Simulation summary

HgNi₁₅TiSi₇O₃₂ (No. 8)
functional: r2SCAN+U
net moment: 0.00 μB per atom

Cd₃TeS₂ (No. 156)
functional: r2SCAN+rVV10
net moment: 0.00 μB per atom

Sc₁₀C₅Sb₄HF (No. 156)
functional: r²SCAN
net moment: 0.00 μB per atom

ZrCoGaAl₄ (No. 123)
functional: r²SCAN
net moment: 0.00 μB per atom

beta-SnS
functional: optB86b-vdW
net moment: 0.00 μB per atom

V7S13 (P1)
functional: r²SCAN
net moment: 0.45 μB per atom

CsRb3V4F12 (Im-3m)
functional: r2SCAN+U
net moment: 0.00 μB per atom

K₅Bi₄RhSe₂S₈ (No. 166)
functional: r2SCAN+rVV10
net moment: 0.00 μB per atom

BaTa5Ru4 (P4/nmm)
functional: r²SCAN
remark: the magnetic order is undecided
net moment: 0.00 μB per atom

Ir₆ZnGa₄Al (No. 71)
functional: r²SCAN
net moment: 0.00 μB per atom

LaBiO3 (R3c)
functional: r²SCAN
net moment: 0.00 μB per atom

NaLiRh₅Au₅In₂₀ (No. 8)
functional: r²SCAN
net moment: 0.00 μB per atom

ZrMo₃N₆ (No. 193)
functional: GGA-PBEsol
net moment: 0.00 μB per atom

MnFeAs (No. 189)
functional: r²SCAN
net moment: 0.00 μB per atom

LiHg₂ (No. 191)
functional: r²SCAN
net moment: 0.00 μB per atom

NaSr₄Ni₆Zn₂Si (No. 164)
functional: r2SCAN+rVV10
net moment: 0.00 μB per atom

Ba₂(PO₄)I (No. 140)
functional: r2SCAN+rVV10
net moment: 0.00 μB per atom

Ba₃PtO₄ (No. 2)
functional: r²SCAN
net moment: 0.00 μB per atom

Li₈PbHg₄Sn₃Te₁₆ (No. 81)
functional: r2SCAN+rVV10
net moment: 0.00 μB per atom

Pb₁₅MoS₁₆ (No. 139)
functional: r2SCAN+rVV10
remark: the magnetic order is undecided
net moment: 0.12 μB per atom

Sn (No. 96)
functional: r2SCAN+rVV10
net moment: 0.00 μB per atom

ZnSF₂ (No. 146)
functional: r²SCAN
net moment: 0.00 μB per atom

TaHO2 (R3m)
functional: r2SCAN+rVV10
net moment: 0.00 μB per atom

La₃AsN (No. 63)
functional: r²SCAN
net moment: 0.00 μB per atom

KAcTe₂ (No. 227)
functional: r2SCAN+rVV10
net moment: 0.00 μB per atom

LiVO₃·H₂O (No. 1)
functional: r2SCAN+rVV10
net moment: 0.00 μB per atom

zinc blende AlAs (No. 216)
functional: r2SCANh
net moment: 0.00 μB per atom

CsCa₈Ga₈GeTa₃Si₆O₄₂ (No. 1)
functional: r2SCANh
net moment: 0.00 μB per atom

Ca₂Rh₂Hg (No. 71)
functional: r²SCAN
remark: the magnetic order is undecided
net moment: 0.05 μB per atom

NaBi₂ (No. 113)
functional: r2SCAN+rVV10
net moment: 0.00 μB per atom

HfTi2C2Sb2 (R-3m)
functional: r²SCAN
net moment: 0.00 μB per atom

WRuB₄ (No. 187)
functional: r²SCAN
net moment: 0.00 μB per atom